RPBE ΔSCF on r²SCAN+rVV10 geometries run on bare TiN (100) substrate, surface Ti atom (bonded to 5 N, and to O of the adsorbate; 0.2 Å above the adsorbate-free surface's top heavy atom) beside the adsorbed product of the step MeOH → OMe* + H* (MeOH dissociates at a bond to H), areal coverage of 0.86 per square nanometer (remark: its lab check passed, but had no case like this; the program warned about the relaxation's electronic state; its calibration, in a metal, may not carry over; the product may have lower forms) finished: E_B(Ti 2p3/2) (E_F = 0, calibrated to one experimental line) = 455.52 eV